## amorphous SiO2 with 4.1 OH per nm², band of the twist of CH2 bonded to C and Si (mixed with the rock of CH3 bonded to C; the higher in wavenumber of 2 such; one mode per cell) at the reacting site after the step O-H* + Si(nPr)(OMe)3 → O-Si(nPr)(OMe)2* + MeOH, 1.5 nm² cell
rev-vdW-DF2 results
remark: not checked against measurements; one small patch, and a learned potential made the glass; the product may have lower forms
infrared intensity (per cell, field normal to the surface): 0.0 km/mol

## non-crystalline In–Ga–Zn oxide with [In]:[Ga]:[Zn] = 10:1:1, O atom (bonded to 4 In at 2.14 to 2.28 Å), sample 3, generated by quenching, no defect introduced
r2SCAN with semicore states results
remark: such values missed their lab check; a learned potential made the glass
quadrupole coupling C_Q of ¹⁷O: 1.31 MHz

## L12 scandium trialuminide, Mg replacing Sc (Mg_Sc)
RPBE results
remark: not checked against measurements
isotropic principal value of the elastic dipole (positive if it expands the crystal): 1.1 eV

## aqueous conversion of [HfF(OH)2(H2O)4]⁺ (pentagonal bipyramidal, singlet) to [HfF(OH)2(H2O)5]⁺ (dodecahedral, singlet), mass-balanced with liquid-phase water
ωB97M-V/SMD//B3LYP-D4 with 12 explicit outer waters and a learned potential's vibrations results
remark: not checked against measurements; unsure by about 10 kJ/mol
standard Gibbs energy change at 25 °C: 4.0 kJ/mol

## the reaction Ni(CH2CHCH2)* → Ni(CH2CHCH)* + H* on Al/Ni-terminated NiAl(110) precovered with 12.8 Al per nm², 0.94 nm² cell
RPBE//rev-vdW-DF2 results
remark: the barrier may be too high, as the path starts above the reactants' lowest state; the surface itself rearranges; the barrier may be too low, as DFT didn't follow the whole path
activation barrier from the adsorbed reactant: 2.27 eV
reverse activation barrier from the separately adsorbed products: 1.13 eV

## vitreous MgSiO₃, reaction Si-O + HF → Si-F + H-O of one molecule with one Si-O bond, at one 1.59 Å bond picked for a low transition state, with the attacked Si bonded to 4 O, and the leaving O to 1 Si and 2 Mg at angles of 90° and 135° to the bond, before the molecule comes
r2SCAN+rVV10 results
remark: a learned potential made the glass
Bader charge of the attacked Si: 3.21 e
Bader charge of the leaving O: -1.63 e

## HNMe2 adsorbed on fluorinated monoclinic ZrO2(-111), with 18.0 F per nm², undissociated, 0.75 molecules/nm²
r2SCAN+rVV10 results
remark: the surface is metastable, as it has a lower form; a bond of the surface opens
net Bader charge on the adsorbate: 0.17 e
vacuum level shift on adsorption: -0.65 eV

## amorphous In-Ga-O with In:Ga = 1:1, O atom (bonded to 1 In and 2 Ga; 2.67 Å from the defect) at interstitial H (charge -1; as H on metal; nearest metals Ga at 1.6 Å, In at 1.9 Å, Ga at 2.7 Å, In at 2.9 Å and Ga at 3.0 Å)
r²SCAN results
remark: not checked against measurements; a learned potential made the glass; usually not the lowest form at this charge; without the cell's charged background, about 0.2 eV higher per unit of positive charge; with the core hole its sign may differ
initial-state O 1s binding-energy shift (relative to its element's mean in the defect-free film): 0.04 eV
initial-state O 1s binding-energy shift (relative to the same atom without the defect): 0.02 eV

## CHCCHC adsorbed on Ru(0001)
rev-vdW-DF2 results
shortest bond from adsorbate C to surface Ru: 2.01 Å
longest C-C bond length within the adsorbate: 1.45 Å
longest C-H bond length within the adsorbate: 1.10 Å

## reaction Rh(acac)(cod)* + O* → Rh(CH3C(O)CHC(CH2)O)(cod)* + OH* on Rh(211), acac: acetylacetonate, cod: 1,5-cyclooctadiene
rev-vdW-DF2 results
remark: this method missed its lab check
activation barrier from the separately adsorbed reactants: 0.97 eV

## aluminum–gadolinium co-doped tetragonal ZrO₂ (P42/nmc), on 3.12% and 3.12% of cation sites respectively, with 1.56% of O sites vacant as compensation, unstressed, disorder represented by a single Zr₃₀AlGdO₆₃ quasirandom cell
LDA results
remark: the same calculation in r2SCAN+rVV10 missed its lab check
mean static permittivity (at fixed strain): 36.4
lowest principal static permittivity (at fixed strain): 22.1
middle principal static permittivity (at fixed strain): 42.8
highest principal static permittivity (at fixed strain): 44.3

## gaseous In(NMe3), name: (trimethylamine)indium
PBE0-D3(BJ)//ωB97X-D3(BJ) results
remark: not checked against measurements; more diffuse functions might bind the anion more; the ion is at best metastable
anion vertical detachment energy: 0.13 eV

## copper (Fm3̄m), Mn on Cu's site at the 1/2⟨110⟩ 60° dislocation, b = 1/2⟨110⟩, ξ ∥ ⟨110⟩, (111) glide plane, defect repeated periodically every 7.6 Å along the line
PBEsol results
distance from Mn to its nearest atom (at the core): 2.47 Å
Löwdin charge of Mn (at the core): 0.25 e
Hirshfeld moment of Mn (at the core): 3.54 μB
distance of its best site from the core's centre: 3.5 Å
excess Voronoi volume of its best site in the clean core: 5.9 %

## Nb2N (P-31m), interstitial Cu
optB86b-vdW on r2SCAN geometries results
remark: not checked against measurements
solution energy (against bulk Cu): 3.95 eV

## amorphous organosilicate dielectric (SiCOH) containing one -CH3 group per silicon atom (simulated as Si₂₂C₂₂O₃₃H₆₆), one CO2 molecule, saddle point at a single cell's diffusion bottleneck, whose center is 1.13 Å from the closest atom of the guest-free glass, closest contact d(O–H) = 2.30 Å
r2SCAN+rVV10 results
remark: the glass is a bond-switching model
harmonic wavenumber of the guest with the glass held still (7th highest mode): 130 cm-1
harmonic wavenumber of the guest with the glass held still (8th highest mode): 90 cm-1

## amorphous In-Zn-O with In:Zn = 5:1, In atom (neighbours O at 2.05, 2.09, 2.11, 2.18 and 2.23 Å; nearest metal In at 3.26 Å; 2.74 Å from the defect) at an O vacancy (charge +1; the missing O was bonded to 3 In and 1 Zn; nearest metals In at 1.7 Å, Zn at 2.4 Å, In at 2.7 Å, In at 2.9 Å and In at 2.9 Å)
r²SCAN results
remark: not checked against measurements; a learned potential made the glass; it may ionize in a larger cell; this method's Ga and In couplings were 30 to 70% too small in two measured radicals; the isotropic part lacks core polarization; this form is never the stable one in HSE06
isotropic ¹¹⁵In hyperfine coupling: 275 MHz
principal ¹¹⁵In hyperfine value (smallest in size): 266 MHz
principal ¹¹⁵In hyperfine value (middle in size): 267 MHz
principal ¹¹⁵In hyperfine value (largest in size): 292 MHz

## the gas-phase dissociative electron attachment e⁻ + Ti(C5Me5)(OMe)2 → Ti(OMe)2 + C5Me5⁻
r2SCAN-D4//ωB97X-D3(BJ) results
remark: not checked against measurements
thermochemical threshold energy at 0 K: 2.63 eV

## ZnInGaO4 (R3m), P on In's site, ordered model, charge +2, no free-carrier scattering, 1e20 defects/cm³, averaged over directions
HSE06 (partly with r2SCAN force constants) + T-matrix and Boltzmann transport results
remark: the same calculation in r2SCAN missed its lab check on dopants that give free carriers; the real, disordered material conducts heat much less well
lattice thermal conductivity at 300 K (with only the defect's mass change): 23.8 W/(m K)

## monoclinic HfO2(001) between TiN(111) electrodes, Ti atom (bonded to 1 O at 2.00 Å and 3 N at 2.01 to 2.09 Å; in the electrode's outer plane) in a stack
LAK ΔSCF on r2SCAN geometries results
remark: atoms' shifts narrowly missed their lab check; one small model of the interface
core-level Ti 2p3/2 binding energy (from the Fermi level, calibrated to one measured line): 454.45 eV
core-level Ti 2p binding-energy shift (relative to the mean line inside the electrode): -0.64 eV

## H interstitial near the interface of SiO₂ and Si₀.₇₅Ge₀.₂₅(001) strained to Si, site in a-SiO₂ at 1.9 Å from interface no. 2, bound to 1 O in the +1 state and to 1 Si in the -1 state
HSE06 results
remark: one site in one model; the H stays a proton, with its electrons on the stack's own atoms
net spin moment (charge state 0): 1 μB
length of the H atom's shortest bond, to O (charge state 0): 0.961 Å
intrinsic atomic orbital (IAO) charge of the H atom (charge state 0): 0.41 e
largest Hirshfeld spin of one atom, on Si (charge state 0): 0.47 μB

## free pair of neutral sodium and zirconium atoms, lab energies for Na on stationary Zr, classical scattering off the repulsive wall of the lowest electronic state found
scalar-relativistic r2SCAN results
remark: not checked against measurements
nuclear stopping cross section (at 125 eV): 139 eV Å²
nuclear stopping cross section (at 376 eV): 230 eV Å²
nuclear stopping cross section (at 1252 eV): 381 eV Å²
nuclear stopping cross section (at 3756 eV): 525 eV Å²

## single Ag adatom on θ-TaN(0001), with a full layer of NH in the places of the next N, non-reacted adsorption configuration
r2SCAN+rVV10 results
remark: this method missed its lab check; the program warned about an electronic state; the slab's magnetism may be an artefact; an idealized termination
binding energy against the free atom (positive if bound): 0.53 eV

## surface reaction Rh(CH₂CHCH₂)₂(CH₂CCH₂)(a) → Rh(CH₂CHCH₂)₂(a) + CH₂CCH₂(a) on Si-terminated MnP-structured RhSi(011) (axes b < a < c)
harmonic transition-state theory on RPBE//rev-vdW-DF2 results
log10 of the forward rate constant in s⁻¹ (200 °C): 4.4
log10 of the forward rate constant in s⁻¹ (300 °C): 5.8
log10 of the forward rate constant in s⁻¹ (400 °C): 6.8
log10 of the backward rate constant in s⁻¹ (300 °C, per site at unit coverages): 0.1

## unsupported (011) nanosheet comprising 8 cationic layers of m-Hf₀.₅Zr₀.₅O₂ (P21/c), alternating planes of hafnium and zirconium, subjected to a biaxial strain of -3%, pristine surfaces
r2SCAN on r2SCAN+rVV10 geometries results
remark: not checked against measurements
surface energy (mean of both faces, relative to the equally strained crystal): 1.6 J/m²
energy relative to the bulk monoclinic (P21/c) phase without strain: 530.0 meV per cation
energy of the equally strained crystal that it was cut from relative to the bulk monoclinic (P21/c) phase without strain: 81.1 meV per cation
magnitude of the difference between its faces' vacuum levels: 0.09 eV

## interstitial Ru atom in OSG (SiCOH) with two methyl groups per three Si atoms, net charge +1, mean of per-cell minimum-energy sites
r²SCAN results
remark: the glass is a bond-switching model
Bader charge of Ru: 0.78 e
net spin moment: 3 μB

## gas-phase reaction Pt(MeCp)(CH3)3 → Pt(CH3)2 + cyclo[C(CH3)CH(CH3)CHCHCH]
CCSD(T)//PBE0-D3(BJ) results
remark: not checked against measurements
reaction enthalpy at 298 K: 148.3 kJ/mol

## Pca2₁ ZrO₂ with La on 3.12% and Ta on 3.12% of the cation sites, unstressed, disorder represented by a single Zr₃₀LaTaO₆₄ quasirandom cell
HSE06 results
mean static permittivity (at fixed strain): 25.8
static permittivity along the long axis a (at fixed strain): 21.6
static permittivity along b (at fixed strain): 28.1
static permittivity along the polar axis c (at fixed strain): 27.8

## the aqueous cleavage of the In-O bond of In(OH)2(H2O)-OZn(OH)(H2O)2 (a cluster model of an oxide of In, Ga, Zn or Sn, such as IGZO or ITO) by H3PO4, 3 further explicit waters, etchant at 1 mol/L, a path on which the metal first binds the new group
LC-ωPBE-D3(BJ)/SMD//B3LYP-D4 results
remark: this method missed its lab check; in ωB97M-V/SMD it lies below a neighboring minimum, so is no barrier from that side; includes the metal's uptake of water; the metal may hold too few waters; forms with a further bridge, which can be much lower, were left out
Gibbs energy of the second transition state relative to the separated reactants (H transfer, 25 °C): -61.3 kJ/mol

## gas-phase dissociation TaCpCl4 → TaCpCl3 + Cl
ωB97M-V//ωB97X-D3(BJ) results
remark: not checked against measurements
bond dissociation energy at 0 K: 3.27 eV

## a-Si₃N₄ with 4.3 NH₂/nm² and 4.3 NH/nm², C atom (in CH3O3S; bonded to 3 H and S) of reacted MeSO3H (split into CH3O3S (on Si) and H (on N)), θ = 0.86 nm⁻²
r2SCAN ΔSCF on r2SCAN+rVV10 geometries results
remark: not checked against measurements; one small patch, and a learned potential made the glass; the surface is metastable, as it has a lower form; other products may be lower
core-level C 1s binding-energy shift (relative to C bonded to 3 H and S in gaseous MeSO3H): -1.42 eV
initial-state part of the C 1s shift (relative to C bonded to 3 H and S in gaseous MeSO3H): -0.46 eV
final-state (screening) part of the C 1s shift (relative to C bonded to 3 H and S in gaseous MeSO3H): -0.96 eV

## reaction (Cp)* → cyclo[CCHCHCHCH]* + H* on Si-terminated tetragonal MoSi2(112)
RPBE//rev-vdW-DF2 results
remark: the surface itself rearranges
activation barrier from the adsorbed reactant: 1.42 eV

## β-Ga2O3 (C2/m), interstitial Cl, with the pure elements as reservoirs
HSE06 results
remark: a lower state may be missing; not checked against measurements
formation energy with Fermi level in mid gap: 4.17 eV
most stable charge with Fermi level in mid gap: 1 e
formation energy with Fermi level at valence band top (charge +1): 2.06 eV
formation energy with Fermi level at valence band top (charge -1): 7.72 eV